DFT results

At the MVS level, a silicon-for-arsenic substitution in NaMgAsO4 (I-4, No. 82) (1 in 5) shows a net spin magnetization integrated over the cell of 1.002 μB and a largest on-site spin moment of 0.209 μB.

At the r2SCAN+D3(BJ)-ATM level, a tungsten-for-lutetium substitution in zircon-type LuVO4 (I4_1/amd, No. 141) (1 in 6) shows a net spin magnetization integrated over the cell of 3 μB and a largest on-site spin moment of 0.896 μB.

At the r2SCAN+D4 level, a cesium-for-barium substitution (site 1 of 2) in KBa2TlI6 (R3, No. 146) (1 in 8) shows a net spin magnetization integrated over the cell of 1 μB and a largest on-site spin moment of 0.234 μB.

According to DFT (PBEsol), a titanium-for-indium substitution (site 3 of 3) in In5Al2As7 (I-4m2, No. 119) (1 in 10) (remark: doubtful: the moment doesn't fit the electron count, so bands are partly filled on this k-mesh) has a net spin magnetization integrated over the cell of 0.560 μB and a largest on-site spin moment of 0.472 μB.

At the r2SCAN meta-GGA level, Sb substituting for Se (site 3 of 3) in K2TeSe3 (P21/c) (1 in 12) shows a net spin magnetization integrated over the cell of 1 μB and a largest on-site spin moment of 0.124 μB.

According to rev-vdW-DF2, a sulfur-for-bromine substitution in HfVBr6 (P-31m, No. 162) (1 in 18) has a net spin magnetization integrated over the cell of 7.997 μB and a largest on-site spin moment of 2.433 μB.

At the DFT-LDA level, a zinc-for-lithium substitution in RbLiCrO4 (P6_3, No. 173) (1 in 6) shows a net spin magnetization integrated over the cell of 1 μB and a largest on-site spin moment of 0.224 μB.

At the MGGAC level, an oxygen-for-fluorine substitution in sellaite (MgF2) (12.5% O) shows a net spin magnetization integrated over the cell of 0.999 μB and a largest on-site spin moment of 0.757 μB.

According to r2SCAN meta-GGA, a manganese-for-indium substitution in ZB InAs (12.5% Mn) has a net spin magnetization integrated over the cell of 4 μB and a largest on-site spin moment of 4.099 μB.

At the DFT (PBEsol) level, a gallium-for-tantalum substitution in β-TaNO (1 in 8) (remark: doubtful: the moment doesn't fit the electron count, so bands are partly filled on this k-mesh) shows a net spin magnetization integrated over the cell of 1.634 μB and a largest on-site spin moment of 0.444 μB.

According to DD-PBE0, an antimony-for-selenium substitution (site 1 of 2) in Sn3S4Se2 (P3m1, No. 156) (12.5% Sb) (remark: doubtful) has a net spin magnetization integrated over the cell of 1 μB and a largest on-site spin moment of 0.322 μB.

According to LAK, Sc substituting for Ba (20-fold site) in orthorhombic Ba2SiO4 (Pnma) (1 in 8) has a net spin magnetization integrated over the cell of 1 μB and a largest on-site spin moment of 0.532 μB.

According to TASK, a selenium-for-chlorine substitution (3-fold site) in Na2Mn3Cl8 (R-3m, No. 166) (1 in 16) has a net spin magnetization integrated over the cell of 29 μB and a largest on-site spin moment of 4.633 μB.

At the mBEEF level, a neutral lithium interstitial defect in BSeS (P-1, No. 2) (36-atom cell) shows a net spin magnetization integrated over the cell of 1 μB and a largest on-site spin moment of 0.359 μB.

According to r2SCAN+D3(BJ), Br substituting for O (site 3 of 3) in Ba2WO3F4 (Cc) (1 in 12) has a net spin magnetization integrated over the cell of 1 μB and a largest on-site spin moment of 0.327 μB.

At the r2SCAN meta-GGA level, a silver-for-silicon substitution in monoclinic Sr2SiO4 (1 in 4) shows a net spin magnetization integrated over the cell of 3 μB and a largest on-site spin moment of 0.642 μB.

According to r2SCAN+rVV10, Cr substituting for Ag in AgNCO (Cmcm) (1 in 8) has a net spin magnetization integrated over the cell of 4.906 μB and a largest on-site spin moment of 3.600 μB.

At the r2SCAN meta-GGA level, a cadmium-for-zinc substitution in ZnMn3O7 (R-3, No. 148) (1 in 4) (remark: not the ground state) shows a net spin magnetization integrated over the cell of 36 μB and a largest on-site spin moment of 2.648 μB.

At the r2SCAN+rVV10 level, a germanium-for-antimony substitution in SbSeCl (R-3m, No. 166) (1 in 8) (remark: doubtful: the moment doesn't fit the electron count, so bands are partly filled on this k-mesh) shows a net spin magnetization integrated over the cell of 0.852 μB and a largest on-site spin moment of 0.172 μB.

According to DFT (PBEsol), a palladium-for-nickel substitution (next to 8 Au and 4 Ni) in Ni3Au5 (Cmmm, No. 65) (1 in 12) (remark: doubtful) has a net spin magnetization integrated over the cell of 1.545 μB.

According to HSE06 hybrid DFT, a neutral tellurium vacancy (next to 3 Cu and 1 Mn) in SrCuMnTe3 (P2_1/m, No. 11) (24-atom cell) has a net spin magnetization integrated over the cell of 17.96 μB and a largest on-site spin moment of 4.436 μB.

According to DFT (PBEsol), Mo substituting for Bi in Ba2BiTaO6 (R-3) (1 in 4) has a net spin magnetization integrated over the cell of 3 μB and a largest on-site spin moment of 1.760 μB.

At the DFT (PBEsol) level, an aluminum-for-titanium substitution in BaTiN2 (P4/nmm, No. 129) (1 in 8) (remark: doubtful) shows a net spin magnetization integrated over the cell of 0.333 μB and a largest on-site spin moment of 0.104 μB.

According to DFT-LDA, a molybdenum-for-aluminum substitution in cubic AlP (1 in 27) (remark: doubtful: the moment doesn't fit the electron count, so bands are partly filled on this k-mesh) has a net spin magnetization integrated over the cell of 0.540 μB and a largest on-site spin moment of 0.487 μB.

According to r2SCAN+D3(BJ), Al substituting for Ti in Ag2Cu2TiS4 (I-42m) (1 in 4) (remark: doubtful: the moment doesn't fit the electron count, so bands are partly filled on this k-mesh) has a net spin magnetization integrated over the cell of 0.851 μB and a largest on-site spin moment of 0.086 μB.

At the HSE06 hybrid DFT level, a neutral nickel vacancy (next to 3 Co, 4 Fe, 3 Ni and 2 Pt) in Fe3Co2Pt3Ni4 (Pm, No. 6) (24-atom cell) (remark: doubtful: the cells may be in different spin or electronic states, so their differences needn't come from the stated change) shows a net spin magnetization integrated over the cell of 36.27 μB.

At the r2SCAN meta-GGA level, a neutral sulfur vacancy in KVS2O8 (R-3, No. 148) (36-atom cell) (remark: doubtful: the moment doesn't fit the electron count, so bands are partly filled on this k-mesh) shows a net spin magnetization integrated over the cell of 3.034 μB and a largest on-site spin moment of 1.446 μB.

According to r2SCAN meta-GGA, Cl substituting for S (next to 2 Cu) in CsCuBi2S4 (Cmcm) (12.5% Cl) (remark: doubtful: the moment doesn't fit the electron count, so bands are partly filled on this k-mesh) has a net spin magnetization integrated over the cell of 0.837 μB and a largest on-site spin moment of 0.184 μB.

At the HSE06 hybrid DFT level, a neutral tungsten vacancy in UWB4 (Cmmm, No. 65) (24-atom cell) (remark: doubtful) shows a net spin magnetization integrated over the cell of 7.023 μB.

According to r2SCAN meta-GGA, an indium-for-lead substitution (site 1 of 2) in NaScPb2O6 (R3, No. 146) (1 in 6) has a net spin magnetization integrated over the cell of 1 μB and a largest on-site spin moment of 0.305 μB.

At the r2SCAN+rVV10 level, a rhenium-for-antimony substitution (site 1 of 2) in hexagonal GeSb4Te7 (P-3m1, No. 164) (1 in 12) (remark: doubtful) shows a net spin magnetization integrated over the cell of 0.444 μB and a largest on-site spin moment of 0.224 μB.

According to r2SCAN+D3(BJ), a nitrogen-for-oxygen substitution (site 2 of 2) in CaSn2O3 (Pnma, No. 62) (8.33% N) has a net spin magnetization integrated over the cell of 1 μB and a largest on-site spin moment of 0.443 μB.